We ran WC on orthorhombic HgMgSe2 [Pmn21] and found that its volume is 26.9 Å^3/atom.
When tetragonal GaInMg4Rh6 [I4/mmm] is calculated with PBEsol, the longitudinal sound speed in the polycrystalline material is 5.359 km/s, the isotropic aggregate VS is 2.953 km/s and the θD^el is 400.0 K.
When triclinic Fe2NiPd2Pt5 [P1] is calculated with PBEsol, the E_f is -0.13 eV/atom.
When an Au-for-In substitution in delafossite AgInO2 [R-3m] (on 1 of 7 sublattice sites) is calculated with revM11, the calculated width of the largest electronic gap close to EF is 7.093 eV, the calculated E_gap (HOMO-LUMO) is 7.093 eV, the net spin magnetization integrated over the cell is 2 μ_B and the largest local spin magnetic moment μ_spin is 0.990 μ_B. Experiment gives undoped AgInO2 (α, delafossite, R-3m) a band gap of 1.9 eV.
When orthorhombic As3Cu2Ga6PTe4 [Fmm2] is calculated with HSE06, the formation energy referenced to the P-4m2 phases of CuGa3As2Te2 and CuGa3P2Te2 is 0.892 meV/atom.
When ScZn3GaO6 [R3m] is calculated with HSE06, the calculated width of the largest electronic gap close to EF is 3.413 eV and the calculated E_gap (HOMO-LUMO) is 3.413 eV.
When a neutral Si antisite on the Au site in hexagonal AuSiSr [P63/mmc] (supercell size: 24 atoms) is calculated with r2SCAN (remark: doubtful), the DOS within ~0.4 eV of EF is 0.385 states/eV per atom.
We ran r2SCAN on orthorhombic Co2Pt [Pnma] and found that its lattice parameter a is 5.190 Å, its b is 3.745 Å and its c is 7.741 Å.
We ran BEEF-vdW on a neutral Sb antisite on the Ti site (site 1 of 2) in hexagonal C2SbSiTi4 [P-6m2] (supercell size: 32 atoms) and found that its DOS within ~0.4 eV of EF is 0.537 states/eV per atom.
We ran PBEsol on orthorhombic Cd3Se2Te3Zn2 [Imm2] and found that its volume is 29.1 Å^3/atom.
We ran HSE06 on a K-for-Cs substitution in monoclinic Br2Cs2I4Ta [C2/m] (on 1 of 8 sublattice sites) and found that its DOS within ~0.4 eV of EF is 0.337 states/eV per atom.
We ran r2SCAN+rVV10 on a freestanding sheet of monoclinic MoS2TaTe2 [Pm] (thickness of 2 layers) and found that its nearest-neighbor distance averaged over all atoms is 2.528 Å, its geometric thickness (center to center of the outermost atoms) is 10.60 Å and its average interlayer distance d is 7.066 Å.
We ran HLE16 on the (11-20) face of trigonal Mg5P4Sr [P-3m1] (4.2 Å thin film) and found that its EA is 2.86 eV.
We ran MACE-MPA-0 (machine-learned potential) on orthorhombic O6Sc3Y [Pmn21] and found that its E_f is -3.50 eV/atom.
We ran vdW-DF on the (110) face of cubic IrPtSi [F-43m] (9.9 Å thin film) and found that its work function φ is 4.98 eV.
When orthorhombic Co4IrRh2 [Imm2] is calculated with PBEsol, the magnetization M is 0.94 μ_B/atom.
We ran HISS on tetragonal GaPd4Sn3Y2 [P-4m2] and found that its DOS within ~0.4 eV of EF is 0.388 states/eV per atom.
We ran r2SCAN on the (010) face of orthorhombic BeCd2SeTe2 [Imm2] (8.5 Å thin film) and found that its ionization potential (IP) is 5.27 eV.
We ran MS-B86bl on the neutral Te vacancy (next to 1 Pt and 2 V) in a sheet of PtTe6V2 (supercell size: 27 atoms) and found that its DOS within ~0.4 eV of EF is 0.411 states/eV per atom, its degree of spin polarisation around EF is 48.02 % and its largest local spin magnetic moment μ_spin is 1.850 μ_B.
We ran PET-OMAD-S (machine-learned potential) on a neutral Pd-on-In antisite (next to 6 In, 6 Pd and 1 Pt) in PtPd3In4 [R3] (32-atom cell, from the pure elements) and found that its E_f is 0.92 eV.
We ran PBEsol on tetragonal BiNaO6Ti2 [P4mm] and found that its lattice parameter a is 5.403 Å and its c is 4.179 Å.
When the neutral C vacancy in tetragonal Ba4C2CuNaO10 [I-42m] (36-atom supercell, elemental reference states) is calculated with HSE06, the E_f is 7.02 eV.
When the (10-10) face of trigonal CoIr2Sc3 [P-3m1] (3.9 Å thin film) is calculated with HSE06 (remark: doubtful: it includes the strain energy of another functional's geometry), the surface energy is 2.10 J m⁻².
When the neutral Pd vacancy (site 2 of 5) in tetragonal AgHfPd14 [P4/mmm] (32-atom supercell, elemental reference states) is calculated with r2SCAN+SOC, the E_f is 1.10 eV.